orthorhombic RuRhCo in Pmm2, #25
functional: PBEsol
lattice constant a: 2.631 Å
lattice constant b: 3.644 Å
lattice constant c: 7.819 Å
density: 11.65 g/cm³
mean distance to the nearest neighbour: 2.561 Å
mean distance from Ru to its 12 nearest neighbours: 2.613 Å

orthorhombic BaAgS2 in Cmcm, #63
functional: TM
remark: doubtful: it includes the strain energy of another functional's geometry
formation energy: -1.11 eV/atom